DFT results

| Compound | Space group | Method | Computed widest gap near the Fermi level [eV] | Computed gap between filled and empty levels [eV] |
|---|---|---|---|---|
| monoclinic Al8P5As3 | Cm, monoclinic | LDA | 1.704 | 1.704 |